| Compound | Space group | Method | net magnetic moment μ [Bohr magnetons per atom] |
|---|---|---|---|
| Ti3C2Sb | No. 194 | DFT (r2SCAN) | 0.0 |